When a neutral Al vacancy defect (Vac_Al) (next to 4 P) in GaAl3P3Sb (P3m1, no. 156) (32-atom host supercell) is calculated with optB86b-vdW (remark: doubtful: the moment doesn't fit the electron count, so bands are partly filled on this k-mesh), the cell spin magnetic moment is 0.862 μB and the largest local spin magnetic moment μ_spin is 0.147 μB.

When Ag substituting for Zn in ZnSeO3 (Pnma) (1 in 8) is calculated with BLYP, the cell spin magnetic moment is 1 μB and the largest local spin magnetic moment μ_spin is 0.388 μB.

We ran vdW-DF-C09 on a substitutional Zr impurity at the Sc site (Zr_Sc) in ScBr2I (C2/m, no. 12) (1 out of 8) and found that its cell spin magnetic moment is 1 μB and its largest local spin magnetic moment μ_spin is 0.544 μB.

We ran r2SCAN+rVV10 on O substituting for N (4-fold site) in LiCaMgSiN3 (C2/m) (1 in 12) and found that its cell spin magnetic moment is 1 μB and its largest local spin magnetic moment μ_spin is 0.068 μB.

When a neutral In vacancy defect (Vac_In) (site 3 of 5) in In5GaN6 (Cm, no. 8) (36-atom host supercell) is calculated with DFT-r2SCAN, the cell spin magnetic moment is 3 μB and the largest local spin magnetic moment μ_spin is 0.707 μB.

When a substitutional Pt impurity at the Pb site (Pt_Pb) in rocksalt PbSe (Fm-3m, no. 225) (1 out of 16) is calculated with r2SCAN+rVV10 (remark: doubtful: the moment doesn't fit the electron count, so bands are partly filled on this k-mesh), the cell spin magnetic moment is 0.985 μB and the largest local spin magnetic moment μ_spin is 0.298 μB.

When a substitutional Co impurity at the Fe site (Co_Fe) in TiNbFe4 (F-43m, no. 216) (1 out of 16) is calculated with DFT (LDA) (remark: doubtful: the result may owe much to the strain of another method's geometry), the cell spin magnetic moment is 16.7 μB and the largest local spin magnetic moment μ_spin is 1.309 μB.

When a substitutional Bi impurity at the Te site (Bi_Te) (site 4 of 4) in HgZn7S4Te4 (P3m1, no. 156) (1 out of 12) is calculated with MS-B86bl (remark: doubtful), the cell spin magnetic moment is 0.231 μB and the largest local spin magnetic moment μ_spin is 0.048 μB.

When Mo substituting for Ca in CaGa4O7 (C2/c) (1 in 4) is calculated with r2SCAN+rVV10, the cell spin magnetic moment is 3.96 μB and the largest local spin magnetic moment μ_spin is 2.523 μB.

When a substitutional Pd impurity at the B site (Pd_B) in zincblende BN (1 out of 27) is calculated with TASK, the cell spin magnetic moment is 3 μB and the largest local spin magnetic moment μ_spin is 1.262 μB.

When P substituting for O (next to 3 Zr) in PbZrO3 (P21/c) (1 in 24) is calculated with DFT-r2SCAN, the cell spin magnetic moment is 1 μB and the largest local spin magnetic moment μ_spin is 0.404 μB.

When a substitutional Si impurity at the O site (Si_O) (site 1 of 3) in Sr2SnO4 (P4_2/ncm, no. 138) (1 out of 16) is calculated with DFT-PBEsol (remark: doubtful: the moment doesn't fit the electron count, so bands are partly filled on this k-mesh), the cell spin magnetic moment is 1.126 μB and the largest local spin magnetic moment μ_spin is 0.101 μB.

We ran r2SCAN+rVV10 on a substitutional Ta impurity at the Ge site (Ta_Ge) in spinel Ni2GeO4 (1 out of 4) and found that its cell spin magnetic moment is 15.04 μB and its largest local spin magnetic moment μ_spin is 1.628 μB.

When a substitutional La impurity at the Ca site (La_Ca) in CaMg2Ti2O7 (Imm2, no. 44) (1 out of 4) is calculated with r2SCAN+D3(BJ), the cell spin magnetic moment is 1 μB and the largest local spin magnetic moment μ_spin is 0.113 μB.

We ran DFT-PBEsol on a substitutional Y impurity at the Nb site (Y_Nb) in fergusonite LaNbO4 (C2/c, no. 15) (1 out of 4) and found that its cell spin magnetic moment is 2 μB and its largest local spin magnetic moment μ_spin is 0.379 μB.

We ran DFT-HSE06 on a substitutional Au impurity at the Al site (Au_Al) in NiAl2O4 (I4_1/amd, no. 141) (1 out of 8) and found that its cell spin magnetic moment is 8 μB and its largest local spin magnetic moment μ_spin is 1.754 μB.